DFT results

Crystal, Case, Theory, Remark, Average first-shell distance around sulfur [Å], off-centre displacement of sulfur [Å], Average bond length of the replaced host atom before doping [Å]
"S-doped BP (F-43m, 6.7×10²⁰ cm⁻³, 1.56% of P sites substituted)", "periodic doping, neutral charge state, lattice vectors held at pristine r2SCAN values, -43m symmetry at the dopant", r²SCAN, not checked against measurements, 1.995, 0.00, 1.964